First-principles data

compound	symmetry	system	functional	result
tetragonal Pt2LaP2	P4/nmm	-	r2SCAN	atomic volume 18 A^3/atom
hexagonal Sn2In3PtCa3	P-62m	-	r2SCAN	real part of the dielectric function at 633 nm -0.70; absorptive part ε_2 of the complex permittivity for 633 nm light 28
hexagonal Sn2Pt4YGd	P-6m2	-	r2SCAN	average partial charge on gadolinium by Bader partitioning 1.71 e; average partial charge on yttrium by Bader partitioning 1.84 e; average partial charge on platinum by Bader partitioning -1.20 e; average partial charge on tin by Bader partitioning 0.62 e
monoclinic ZnMgKCl5	C2/c	-	r²SCAN+rVV10	K 3p electron count per atom (filled states) 6.0; band center ε_3p − E_VBM of occupied K states -11.00 eV; Zn 3d electron count per atom (filled states) 10; band center ε_3d − E_VBM of occupied Zn states -4.83 eV; Cl 3p electron count per atom (filled states) 5.7; band center ε_3p − E_VBM of occupied Cl states -1.30 eV
Ni4Pt	Imma	-	r2SCAN	plasma frequency 4.93 eV; rms Fermi velocity ⟨v_F²⟩^(1/2) 3.09 ×10⁵ m/s; λ × ρ_0 9.04 ×10⁻¹⁶ Ω m²; plasma frequency along the direction where it is lowest 4.54 eV; ħω_p (max) 5.57 eV; best-axis ρλ 7.13 ×10⁻¹⁶ Ω m²
orthorhombic Mg14YSb	Amm2	antimony-121 Mössbauer spectra	r2SCAN	Sb isomer shift δ (vs. InSb) -0.47 mm/s; antimony nuclear quadrupole coupling e²Qq 8.34 mm/s; electric field gradient (EFG) V_zz at antimony nuclei -19.0 ×10²¹ V/m²; (V_xx − V_yy)/V_zz at the Sb site 0.63
monoclinic C5H11KO8S	P2_1	-	r²SCAN+rVV10	density-of-states mass of conduction electrons 1.1 m₀; effective density of states at the conduction band edge at 300 K 3.1e+19 cm⁻³; energy offset of the second conduction band from the first 0.42 eV; m_h* 13 m₀; m_dh* 11 m₀; effective density of states in the valence band at 300 K 9.1e+20 cm⁻³
triclinic C34H28N6O2	P-1	-	r²SCAN+rVV10	atomic volume 9 A^3/atom